PW6B95-D3(BJ)//ωB97X-D3(BJ) predicts that gaseous Pt(OH)2F4 (remark: the singlet is spin-contaminated, so the true gap may be twice this; strong spin-orbit coupling is left out) has a ΔE_ST (singlet minus triplet) of 8.0 kJ/mol.
GGA-PBEsol gives the band of the Si-O stretch of OH bonded to Hf and Si (one mode per cell) at the reacting site after the step O-H* + O-Hf(OMe)3* → (O)2Hf(OMe)2* + MeOH (earlier: Hf(OMe)4 monomer binds at O-H and loses OMe as MeOH) on a-SiO2 (4.1 OH/nm²) (1.5 nm² surface cell) (remark: not checked against measurements; one small patch, and a learned potential made the glass; the product may have lower forms) an integrated IR absorption intensity per cell, polarised along the surface normal of 33 km/mol.
r2SCAN with a full core hole gives an O atom (neighbours Ga at 1.84 Å (which has 4 O), Ga at 1.85 Å (4 O), Ga at 1.87 Å (4 O)) in amorphous indium gallium zinc oxide with an atomic ratio of In:Ga:Zn = 1:4:1 (quenched structure 3, no defects, broadening of 1 eV, energy axis shifted so the ZnO peak matches experiment) (remark: not checked against measurements; a learned potential made the glass) an absolute height of the 1st of 2 peaks in the oxygen K-edge absorption spectrum of 1.31 Mb and an absolute height of the 2nd of 2 peaks in the oxygen K-edge absorption spectrum of 1.09 Mb.
r²SCAN gives an O atom (bonded to 1 Ga and 2 Zn; to 2 Ga and 1 Zn without the defect; 3.28 Å from the defect) at an O vacancy holding two H (charge 0; as two H on metals; the missing O was bonded to 2 Ga and 1 Zn; nearest metals Ga at 1.8 Å, Zn at 2.0 Å, Zn at 3.0 Å, Zn at 3.1 Å and Ga at 3.2 Å) in amorphous gallium zinc oxide with an atomic Ga:Zn ratio of 1:1 (remark: not checked against measurements; a learned potential made the glass; includes a lasting rearrangement of the glass; with the core hole its sign may differ) a ΔE_B(O 1s, initial state) with respect to the pristine-film O average of -0.24 eV and an initial-state O 1s core-level binding energy shift relative to the same atom in the defect-free structure of -0.78 eV.
PBEsol on rescaled r2SCAN geometries gives O at a vacancy trap on the Si sublattice of tetragonal molybdenum disilicide (MoSi2) [I4/mmm, no. 139] (O coordination: 2 Si + 1 Mo, incl. E_f(V_Si) vs. elemental Si, O source: H2O, H2 released) (remark: not checked against measurements; vacancy energies converge slowly with the cell's size in this crystal) a solution energy without ZPE correction of 4.16 eV and an energy of solution corrected for zero-point vibrations using r2SCAN frequencies of 3.93 eV.
PBE0-D3(BJ)/SMD//B3LYP-D4 predicts that the aqueous cleavage of the Si-O bond of SiF3-OSi(OH)3 (a cluster model of SiO2) by HF2⁻ (1 further explicit water, etchant at 1 mol/L, associative path) (remark: this method missed its lab check; the change with temperature is unreliable; with so few waters the barrier may be far off) has a common logarithm of the transition-state theory (TST) rate per bond per second in 1 molar etchant at 80 °C of 6.2.
GGA-PBEsol gives WC [P-6m2] (WC-type structure, in shear on (11-22) along [-1-123], other stresses relaxed) a true stress in shear at 1.4% strain of 4.58 GPa, a true stress in shear at 3.5% strain of 11.7 GPa, a true stress in shear at 7% strain of 23.8 GPa, a true stress in shear at 10.5% strain of 35.7 GPa, a true stress in shear at 14% strain of 47.5 GPa and a true stress in shear at 17.5% strain of 58.6 GPa.
HSE06 on r2SCAN geometries predicts that an H atom (of a hydroxyl; nearest O at 0.978 and 2.08 Å; its O has Ga at 1.96 Å (which has 5 O), In at 2.17 Å (4 O)) at interstitial H (charge -1; as a hydroxyl; nearest metals Ga at 2.4 Å, In at 2.8 Å, Ga at 2.9 Å, Ga at 3.1 Å and Ga at 3.4 Å) in amorphous In-Ga oxide (In:Ga = 1:2) (remark: such values missed their lab check, which had only other elements; a learned potential made the glass; metals trap two of the electrons, and in HSE06 such forms are almost never as stable as charge +1) has a ²H quadrupolar coupling constant (C_Q) of 0.262 MHz and an electric field gradient asymmetry parameter of 0.07.
HSE06-D3//r2SCAN+rVV10 gives MeOH adsorbed on fluorinated α-Al2O3(0001), with 5.1 terminal F and 5.1 bridging F per nm² (molecular adsorption, coverage 0.73 nm⁻²) (remark: not checked against measurements; a bond of the surface opens) an E_ad (negative values indicate attraction to the surface) of -1.50 eV.
HSE06 on r2SCAN geometries predicts that an O atom (neighbours Ga at 1.92 Å (which has 5 O), In at 2.06 Å (5 O), In at 2.19 Å (5 O); 2.34 Å from the defect) at interstitial H (charge -1; as H on metal; nearest metals Zn at 1.6 Å, In at 1.9 Å, Zn at 2.4 Å, Zn at 2.5 Å and Ga at 2.9 Å) in amorphous indium gallium zinc oxide with an atomic ratio of In:Ga:Zn = 2:1:3 (remark: such values missed their lab check; a learned potential made the glass; usually not the lowest form at this charge) has a ¹⁷O quadrupole coupling constant (C_Q) of 6.08 MHz and an electric field gradient asymmetry parameter of 0.35.
DD-r2SCAN gives Pt on Si's site next to interstitial F in diamond cubic Si [Fd-3m] (net spin 1 μB at charge 0 and 0 μB at charge -1, in a metastable form at charge -1) (remark: such barriers missed their lab check, and real ones can be far lower) a nonradiative electron capture barrier in the Marcus approximation, charge state 0 before capture of 0.00 eV and a Marcus barrier for hole capture in charge state -1 of 1.37 eV.
r²SCAN gives an In atom (neighbours O at 2.10, 2.12, 2.15, 2.29 and 2.58 Å; H at 1.99 Å; nearest metal In at 3.25 Å; 1.99 Å from the defect) at interstitial H (charge -1; as H on metal; nearest metals In at 2.0 Å, In at 2.1 Å, In at 2.8 Å, In at 3.0 Å and Zn at 3.0 Å) in amorphous indium zinc oxide with an atomic In:Zn ratio of 2:1 (remark: such values missed their lab check, which had only other elements; a learned potential made the glass; usually not the lowest form at this charge; includes a lasting rearrangement of the glass) a nuclear quadrupole interaction constant C_Q(¹¹⁵In) of 238 MHz and an electric field gradient asymmetry parameter of 0.46.